We ran r²SCAN molecular dynamics on a recoiling Mo atom in MoS2 (2H polytype, bonded to 6 S, 150-atom cell at 0 K, at r2SCAN+rVV10's lattice, kicked along [0.69 0.31 -1 -0.51], 31° from pointing at a bonded neighbour, on a line that passes 1.2 Å from the S atom 2.1 Å ahead, one trajectory after a recoil of 22.6 eV) and found that its distance between the recoiling atom and its original site 6.38 fs into the recoil is 0.42 Å, its distance between the recoiling atom and its original site 9.98 fs into the recoil is 0.64 Å, its distance between the recoiling atom and its original site 13.95 fs into the recoil is 0.86 Å, its distance between the recoiling atom and its original site 20.81 fs into the recoil is 1.17 Å, its distance between the recoiling atom and its original site 30.35 fs into the recoil is 1.52 Å and its distance between the recoiling atom and its original site 46.3 fs into the recoil is 2.06 Å.
When gaseous Ga2(C5H10N)2(Me)4 in the saturated vapor over solid Ga2(C5H10N)2(Me)4 (C5H10N has SMILES [NH-]C1CCCC1) (molecular crystal, space group P21, hypothetical packing copied from the Al analogue) is calculated with r²SCAN-D4//rev-vdW-DF2 (remark: the same calculation in rev-vdW-DF2 missed its lab check on differences between like compounds; melting and decomposition are ignored; this method overstates metal-organics' vapor pressures, on average over tenfold), the molar fraction at a saturation vapour pressure of 1 Torr is 1.
When gaseous CoCp(CO)(thf)⁺ (doublet, cation of: carbonyl(cyclopentadienyl)(tetrahydrofuran)cobalt) is calculated with B2GP-PLYP-D3(BJ)//ωB97X-D3(BJ) (remark: spin-contaminated), the relative electronic energy of the quartet state (doublet = 0) is 0.45 eV.
We ran optB88-vdW//rev-vdW-DF2 on SiH$_{3}$N(CH$_{3}$)$_{2}$ adsorbed on Si-terminated IrSi(011) (axes b < a < c) precovered with 7.6 Cl per nm² (1.57 nm² cell) (remark: the same calculation in rev-vdW-DF2 missed its lab check on clean surfaces; it may split as it lands) and found that its binding energy to the surface (negative if bound) is -0.61 eV.
We ran DFT (PBEsol) on the band of the C-H stretch of CH2 bonded to three Mo (the lower in wavenumber of 2 such; one mode per cell) at the reacting site after the step Me* → CH2* + H* (earlier: Me is adsorbed alone) on clean Mo(110) surface (1.1 nm² cell) (remark: such values missed their lab check in r2SCAN+rVV10; the product may have lower forms) and found that its harmonic frequency is 2326 cm⁻¹.
We ran DD-PBE0 on HSE06 geometries on Si on Y's site next to interstitial H in cubic Y2O3 (Ia-3) (charge +1, spin 1/2, on the Y site with 6 O at a mean 2.28 Å, about C1 symmetry, nucleus: O with 1 Si at 1.67 Å and 3 Y at 2.34 to 2.63 Å, 1.67 Å from the atom with the most spin) (remark: this charge is never the stable one) and found that its a$_{iso}$(¹⁷O) is -65.6 MHz, its axial component of the ¹⁷O hyperfine tensor, (A∥ − A$_{iso}$)/2 is -12.4 MHz, its ¹⁷O NQCC is -3.19 MHz and its ∫(ρ↑ − ρ↓) dV over the atom's Voronoi cell is 0.076 electrons.
We ran LAK on r²SCAN geometries on an In atom (bonded to 6 O; 3.96 Å from the defect) at interstitial H (charge -1; as H on metal; nearest metals Ga at 1.7 Å, In at 1.9 Å, Ga at 3.0 Å, Ga at 3.3 Å and In at 3.3 Å) in amorphous indium gallium oxide with an atomic In:Ga ratio of 1:2 (remark: such values missed their lab check, which had only other elements; a learned potential made the glass; usually not the lowest form at this charge) and found that its indium-115 quadrupolar coupling C_Q is -182 MHz.
When the aqueous oxidation of the Si-Si bond of SiH(NH2)2-SiH3 (a cluster model of silicon-rich nitride) by peracetic acid (3 further explicit waters, etchant at 1 mol/L, multistep oxidation) is calculated with ωB97M-V/SMD//B3LYP-D4 (remark: this method missed its lab check), the ΔG$_{RC}$ relative to isolated reactants (T = 25 °C) is 20.4 kJ/mol, the ΔG of TS1 for Si-O bond formation at 25 °C with respect to the separate reactants is 32.8 kJ/mol, the G(adduct intermediate) − G(separated reactants) at 25 °C is -16.8 kJ/mol, the Gibbs energy of the second transition state relative to the separated reactants, 2 Si-O bonds form, Si-Si breaks and O-O breaks, 25 °C is 12.3 kJ/mol and the relative Gibbs energy of the post-reaction complex (25 °C, separated reactants as zero) is -590.9 kJ/mol.
We ran r²SCAN+rVV10 on the reaction SiH2(g) → SiH2* (addition to dangling bonds; the Si atom bridges the two sites) at two neighbouring top atoms (bare C and bare C) on otherwise H-passivated C(111) diamond surface (0.88 nm² cell) (remark: this method missed its lab check on barriers; a lower path may exist; a spin crossing wasn't calculated; a structure isn't fully relaxed; its electronic state is in doubt) and found that its E$_{TS}$ − E(separated reactants) is -2.76 eV.
We ran PBE0-D3(BJ)/SMD//B3LYP-D4 on H$_{3}$PO$_{4}$ attack on a Zr(OH)$_{3}$-OZr(OH)$_{3}$ cluster representing ZrO$_{2}$ with Zr–O bond rupture in aqueous medium (2 further explicit waters, etchant at 1 mol/L, a path on which the metal first binds the new group) (remark: this method missed its lab check; another path, with a much lower barrier, may be taken instead; the metal has fewer neighbors than in many solids, so may react far more easily than its film; the metal may hold too few waters; ωB97M-V's barriers on metals are below measured ones; forms with a further bridge, which can be much lower, were left out) and found that its Gibbs free energy barrier at 25 °C (largest rise from the reactants or any preceding minimum) is 42.4 kJ/mol and its log10 of the Eyring rate constant per bond (s⁻¹) at 25 °C and 1 M etchant is 5.4.
We ran DFT (r2SCAN) on P-4m2 Si$_{3}$Ge with 7.5×10²⁰ Pb atoms/cm³ occupying 2.08% of the Si positions (ordered alloy, periodic array of neutral dopants, site beside 2 Si and 2 Ge, at the undoped r2SCAN lattice, a competing form, moved to the site beside 4 Si, site symmetry -42m) (remark: not checked against measurements) and found that its energy relative to the favored configuration with site symmetry mm2 is 0.12 eV, its average bond length around Pb is 2.578 Å and its Pb off-centering distance is 0.00 Å.
We ran HSE06 ΔSCF on r²SCAN geometries on an O atom (of a hydroxyl; neighbours Ga at 1.96 Å (which has 5 O), Ga at 1.97 Å (5 O); H at 1.005 Å; 1.01 Å from the defect) at interstitial H (charge +1; as a hydroxyl; nearest metals Ga at 2.3 Å, Ga at 2.4 Å, Ga at 2.5 Å, Ga at 2.6 Å and Ga at 3.4 Å) in amorphous gallium zinc oxide with an atomic Ga:Zn ratio of 5:1 (remark: a learned potential made the glass; includes a lasting rearrangement of the glass; without the cell's charged background, about 0.2 eV higher per unit of positive charge) and found that its O 1s XPS binding energy shift vs. the mean over O atoms in the defect-free film is 0.96 eV.
We ran transition-state theory with Eckart tunneling on r²SCAN-D4//ωB97X-D3(BJ) on the gas-phase ligand exchange Ru(CH3)Cp(CO)2 + AlCl3 → RuCpCl(CO)2 + Al(CH3)Cl2 (remark: not checked against measurements) and found that its log₁₀ of the second-order rate constant (cm³ molecule⁻¹ s⁻¹) in the infinite-pressure limit at 100 °C is -21.7, its log₁₀ of the second-order rate constant (cm³ molecule⁻¹ s⁻¹) in the infinite-pressure limit at 200 °C is -20.4, its log₁₀ of the second-order rate constant (cm³ molecule⁻¹ s⁻¹) in the infinite-pressure limit at 300 °C is -19.5 and its log₁₀ of the second-order rate constant (cm³ molecule⁻¹ s⁻¹) in the infinite-pressure limit at 400 °C is -18.8.
We ran r²SCAN+rVV10 on the band of the O-H stretch of weakly hydrogen-bonded OH bonded to Si (the lower in wavenumber of 2 such; one mode per cell) at the reacting site before the step O-H* + Hf(OEt)4 → O-Hf(OEt)3* + EtOH on hydroxylated α-cristobalite SiO$_{2}$(101) (single silanols, 4.9 OH/nm²) (1.6 nm² cell) and found that its bond length averaged over the stretching bonds is 0.968 Å, its longitudinal Cartesian force constant between the bonded atoms is 47.1 eV/Å² and its HB length (H...O) is 2.30 Å.
When the band of the antisymmetric C-H stretch of CH3 bonded to N (the higher in wavenumber of 2 such; 9 modes per cell) at the reacting site after the step Ti(NMe2)4 → Ti(NMe2)3* + NMe2* on ruthenium(0001) carrying a quarter monolayer of oxygen in hcp hollows, (2×2) (1.0 nm² cell) is calculated with r²SCAN+rVV10 (remark: the product may have lower forms), the bond length averaged over the stretching bonds is 1.095 Å and the longitudinal Cartesian force constant between the bonded atoms is 29.1 eV/Å².
We ran HSE06-D3(BJ)//r²SCAN+rVV10 on the ligand transfer F* + CCl4 → Cl* + CFCl3, which hands Cl to a top Al atom (originally bonded to 4 F and 2 O) on amorphous AlOF (1.39 nm² cell) (remark: r2SCAN+rVV10 missed its lab check on barriers; a higher saddle may lie on the way; one site of one small amorphous model; the starting site has a lower form) and found that its activation energy from the adsorbed state is 1.36 eV, its E$_{TS}$ − E$_{separated}$ reactants is 0.79 eV and its reverse barrier from the adsorbed products is 0.15 eV.